Computed values

r²SCAN-L gives SrMgSn₂Se₄ (Cmmm, orthorhombic) (+3% biaxial strain in the (100) plane) a volume of 27 Å³/atom.

DFT-PBEsol gives Ge3SeTe2 (Pmmn) (-2.4% uniaxial strain along [100]) a volume of 24 Å³/atom.